monoclinic CoGe by DFT-r2SCAN => atomic volume 13.0 Å3/atom
orthorhombic Sr-Ca-Ni compound SrCaNi [Cmcm] by BEEF-vdW => atomic volume 32.6 Å3/atom
orthorhombic Be₂PoTe [Pna2₁] by DFT-r2SCAN => E_f -0.29 eV/atom
Na6Sn2(BO3)4(SO4) [Fd-3] by DFT-HSE06 => calculated band gap 5.55 eV